Simulation summary

As1 N2 O2 Sb1 (space group P1, No. 1) by DFT-PBEsol => polycrystalline shear wave velocity 1.893 km/s, ΘD (elastic) 242.0 K
Hf3 Mo4 Si4 Zr1 (space group Pm, No. 6) by SevenNet-l3i5 (machine-learned potential) => polycrystalline shear wave velocity 2.477 km/s, ΘD (elastic) 323.8 K
WNi2 (space group Immm) by DFT-PBEsol => polycrystalline shear wave velocity 2.885 km/s, ΘD (elastic) 419.9 K
As1 Nb1 O8 Yb2 (space group I-4m2, No. 119) by DFT-r2SCAN => polycrystalline shear wave velocity 2.892 km/s, ΘD (elastic) 408.5 K